monoclinic Mg1 O6 Zn5 (Cm, #8), +1.6% (001) biaxial strain, out-of-plane dimension fixed by DFT-PBE → average nearest-neighbour interatomic distance 2.018 Å, shortest O–X distance (X in the first shell) 2.005 Å, longest O bond length in the first coordination shell 2.040 Å
rhombohedral Sb3 Sc1 Se4 Te2 (R3m, #160), +2% axial strain along [0001] at fixed cross-section by PBE+D3(BJ) → calculated lowest direct band-gap energy E_dir 0.287 eV
monoclinic Al3 B1 N6 Y2 (Cm, #8), at 1.5 gigapascals by PET-OMat-S+D3(BJ) (machine-learned potential) → atomic volume 12 Å³/atom
monoclinic ordered Sn0.2Si0.8C (Cm, #8) by GFN1-xTB (tight binding) → calculated band gap 1.8 eV
rhombohedral Co3 Li2 Mn1 O8 (R3m, #160) by PET-OMat-S (machine-learned potential) → elastic stiffness coefficient c44 43.89 GPa, Hill-averaged Poisson ratio 0.284, v_L (polycrystal) 6.484 km s⁻¹, polycrystalline shear wave velocity 3.563 km s⁻¹, Debye temperature from elastic constants 552.8 K
cubic Ge1 Ti3 (Pm-3n, #223) by PET-OMat-S (machine-learned potential) → Voigt–Reuss–Hill shear modulus 46.70 GPa, aggregate Young's modulus Y (VRH) 123.4 GPa, elastic stiffness coefficient c11 192.3 GPa, elastic stiffness coefficient c12 76.86 GPa, elastic stiffness coefficient c44 40.51 GPa, Hill-averaged Poisson ratio 0.322
ordered WSe1.5S0.5, freestanding sheet, +0.5% in-plane biaxial strain by r2SCAN+rVV10 → calculated band gap 1.7 eV
tetragonal Ba3 O7 Sn2 (I4/mmm, #139) by DFT-r2SCAN (remark: without LO-TO splitting) → highest optical phonon frequency at Γ 658 cm^-1
CoMnNi (P3m1) by SevenNet-0 (machine-learned potential) → elastic stiffness coefficient c44 67.52 GPa, Hill-averaged Poisson ratio 0.338, v_L (polycrystal) 6.022 km s⁻¹, polycrystalline shear wave velocity 2.979 km s⁻¹, Debye temperature from elastic constants 449.9 K
orthorhombic ordered Ga0.75Al0.25As (Pmm2, #25), -2% (100) biaxial strain by DFT-PBEsol (remark: doubtful) → electron band mass 0.14 m₀
I6 Pb1 Sn1, freestanding sheet, +4.8% in-plane biaxial strain by DFT-PBEsol → average nearest-neighbour interatomic distance 2.922 Å, z_max − z_min of the atomic positions 3.356 Å, shortest Sn–X distance (X in the first shell) 2.876 Å, longest Sn bond length in the first coordination shell 2.881 Å
monoclinic As2 Co1 Mn1 Sb2 (Pm, #6) by DFT-PBEsol → electronic DOS in a window of about ±0.2 eV centered on the Fermi energy 0.459 states/eV per atom, near-E_F spin polarization -33.86 %, maximum spin magnetic moment on a single atom 2.214 μB